{"compound": "a-InGaZnO (In:Ga:Zn = 1:3:2)", "system": "O atom (bonded to 2 In and 2 Ga; 3.02 Å from the defect) at an O vacancy (charge 0; the missing O was bonded to 2 Ga and 1 Zn; nearest metals Ga at 1.5 Å, Ga at 1.5 Å, Zn at 2.0 Å, Ga at 2.9 Å and Zn at 3.5 Å)", "method": "LAK on r2SCAN geometries", "remark": "such values missed their lab check; a learned potential made the glass", "quadrupole coupling C_Q of ¹⁷O [MHz]": -3.62}
{"compound": "a-InGaZnO (In:Ga:Zn = 2:1:3)", "system": "O atom (bonded to 1 In and 2 Zn; to 1 In and 3 Zn without the defect; 1.97 Å from the defect) at interstitial H (charge -1; as a hydroxyl; nearest metals Zn at 2.5 Å, In at 2.7 Å, Zn at 2.7 Å, Zn at 2.8 Å and In at 3.1 Å)", "method": "HSE06 on r2SCAN geometries", "remark": "such values missed their lab check; a learned potential made the glass; metals trap two of the electrons, and in HSE06 such forms are almost never as stable as charge +1; includes a lasting rearrangement of the glass", "quadrupole coupling C_Q of ¹⁷O [MHz]": 3.79}
{"compound": "amorphous In-Ga-Zn oxide (In:Ga:Zn = 4:1:1)", "system": "O atom (bonded to 3 In and 1 Ga; 3.88 Å from the defect) at an O vacancy with one H 4.1 Å away (charge -1; as H on metal; the missing O was bonded to 3 In and 1 Ga; the metals nearest to the vacant site are In at 1.6 Å, In at 1.7 Å, In at 2.5 Å, In at 3.3 Å and In at 3.4 Å)", "method": "LAK on r2SCAN geometries", "remark": "such values missed their lab check; a learned potential made the glass; it may ionize in a larger cell; metals trap two of the electrons, and in HSE06 such forms are almost never as stable as charge +1", "quadrupole coupling C_Q of ¹⁷O [MHz]": 3.93}
{"compound": "amorphous Ga-Zn oxide (Ga:Zn = 2:1)", "system": "O atom (bonded to 3 Ga; 3.36 Å from the defect) at interstitial H (charge -1; as H on metal; nearest metals Ga at 1.6 Å, Ga at 2.5 Å, Ga at 2.9 Å, Ga at 3.0 Å and Ga at 3.2 Å)", "method": "HSE06 on r2SCAN geometries", "remark": "such values missed their lab check; a learned potential made the glass; usually not the lowest form at this charge", "quadrupole coupling C_Q of ¹⁷O [MHz]": 6.26}
{"compound": "amorphous Ga-Zn-O with Ga:Zn = 1:5", "system": "O atom (bonded to 4 Zn; 2.66 Å from the defect) at an O vacancy (charge +2; the missing O was bonded to 4 Zn; nearest metals Zn at 2.1 Å, Zn at 2.4 Å, Zn at 2.6 Å, Zn at 3.0 Å and Ga at 3.2 Å)", "method": "HSE06 on r2SCAN geometries", "remark": "such values missed their lab check; a learned potential made the glass; includes a lasting rearrangement of the glass", "quadrupole coupling C_Q of ¹⁷O [MHz]": -1.39}
{"compound": "a-InGaZnO (In:Ga:Zn = 3:2:1)", "system": "O atom (bonded to 2 Ga and 2 Zn at 1.83 to 2.14 Å), pristine, quenched model 8", "method": "LAK on r2SCAN geometries", "remark": "such values missed their lab check; a learned potential made the glass", "quadrupole coupling C_Q of ¹⁷O [MHz]": 3.47}
{"compound": "amorphous In-Zn oxide (In:Zn = 5:1)", "system": "O atom (bonded to 2 In and 2 Zn at 1.89 to 2.45 Å), defect-free, quenched sample 6", "method": "LAK on r2SCAN geometries", "remark": "such values missed their lab check; a learned potential made the glass", "quadrupole coupling C_Q of ¹⁷O [MHz]": 3.05}
{"compound": "amorphous In-Ga-O with In:Ga = 1:1", "system": "O atom (bonded to 2 In and 2 Ga; to 1 In and 2 Ga without the defect; 3.36 Å from the defect) at interstitial H (charge -1; as H on metal; nearest metals Ga at 1.6 Å, In at 2.0 Å, Ga at 2.7 Å, In at 2.7 Å and Ga at 3.3 Å)", "method": "LAK on r2SCAN geometries", "remark": "such values missed their lab check; a learned potential made the glass; usually not the lowest form at this charge", "quadrupole coupling C_Q of ¹⁷O [MHz]": 4.27}
{"compound": "a-InGaZnO (In:Ga:Zn = 1:4:1)", "system": "O atom (bonded to 2 Ga and 1 Zn; 3.65 Å from the defect) at interstitial H (charge -1; as a hydroxyl; nearest metals Zn at 2.7 Å, In at 2.7 Å, In at 3.1 Å, Zn at 3.2 Å and Ga at 3.3 Å)", "method": "HSE06 on r2SCAN geometries", "remark": "such values missed their lab check; a learned potential made the glass; metals trap two of the electrons, and in HSE06 such forms are almost never as stable as charge +1", "quadrupole coupling C_Q of ¹⁷O [MHz]": 4.84}
{"compound": "amorphous In-Ga-O with In:Ga = 1:5", "system": "O atom (bonded to 3 Ga at 1.84 to 1.98 Å), pristine, quenched model 7", "method": "r2SCAN with semicore states", "remark": "such values missed their lab check; a learned potential made the glass", "quadrupole coupling C_Q of ¹⁷O [MHz]": 5.02}
{"compound": "amorphous Ga-Zn-O with Ga:Zn = 5:1", "system": "O atom (bonded to 3 Ga at 1.87 to 2.06 Å), pristine, quenched model 3", "method": "LAK on r2SCAN geometries", "remark": "such values missed their lab check; a learned potential made the glass", "quadrupole coupling C_Q of ¹⁷O [MHz]": 4.71}
{"compound": "a-InGaZnO (In:Ga:Zn = 1:1:4)", "system": "O atom (bonded to 2 Ga and 1 Zn; 3.35 Å from the defect) at an O vacancy holding one H (charge -1; as H on metal; the missing O was bonded to 1 Ga and 2 Zn; nearest metals Ga at 1.6 Å, Zn at 1.7 Å, Zn at 2.3 Å, Zn at 3.1 Å and Zn at 3.2 Å)", "method": "r2SCAN", "remark": "such values missed their lab check; a learned potential made the glass; metals trap two of the electrons, and in HSE06 such forms are almost never as stable as charge +1", "quadrupole coupling C_Q of ¹⁷O [MHz]": 2.60, "field-gradient asymmetry η": 0.55}
{"compound": "amorphous In-Ga-O with In:Ga = 2:1", "system": "O atom (bonded to 3 In and 1 Ga at 1.90 to 2.56 Å), pristine, quenched model 3", "method": "LAK on r2SCAN geometries", "remark": "such values missed their lab check; a learned potential made the glass", "quadrupole coupling C_Q of ¹⁷O [MHz]": 2.98}
{"compound": "amorphous In-Zn-O with In:Zn = 2:1", "system": "O atom (bonded to 2 In and 2 Zn; 3.43 Å from the defect) at interstitial H (charge -1; as a hydroxyl; nearest metals Zn at 2.4 Å, In at 2.5 Å, Zn at 2.8 Å, Zn at 2.8 Å and Zn at 2.9 Å)", "method": "r2SCAN", "remark": "such values missed their lab check; a learned potential made the glass; it may ionize in a larger cell; metals trap two of the electrons, and in HSE06 such forms are almost never as stable as charge +1; includes a lasting rearrangement of the glass; the sign means little, as η is near 1", "quadrupole coupling C_Q of ¹⁷O [MHz]": 2.73, "field-gradient asymmetry η": 0.97}
{"compound": "amorphous In-Ga-Zn oxide (In:Ga:Zn = 10:1:1)", "system": "O atom (bonded to 2 In, 1 Ga and 1 Zn at 1.84 to 2.27 Å), defect-free, quenched sample 5", "method": "LAK on r2SCAN geometries", "remark": "such values missed their lab check; a learned potential made the glass", "quadrupole coupling C_Q of ¹⁷O [MHz]": -3.38}
{"compound": "amorphous In-Ga oxide (In:Ga = 1:2)", "system": "O atom (bonded to 1 In and 2 Ga; 2.93 Å from the defect) at an O vacancy (charge 0; the missing O was bonded to 1 In and 2 Ga; nearest metals Ga at 1.2 Å, In at 2.2 Å, Ga at 2.6 Å, Ga at 2.8 Å and Ga at 3.5 Å)", "method": "LAK on r2SCAN geometries", "remark": "such values missed their lab check; a learned potential made the glass", "quadrupole coupling C_Q of ¹⁷O [MHz]": 4.63}